scalar-relativistic LDA run on isolated neutral Li–Ca diatomic system, lowest electronic state found, relative to the separate atoms (remark: not checked against measurements) finished: interaction potential at an internuclear distance of 1.3 Å = 7.970 eV, interaction potential at an internuclear distance of 1.4 Å = 5.826 eV, interaction potential at an internuclear distance of 1.5 Å = 4.413 eV, interaction potential at an internuclear distance of 1.6 Å = 3.444 eV, interaction potential at an internuclear distance of 1.8 Å = 2.177 eV, interaction potential at an internuclear distance of 2 Å = 1.322 eV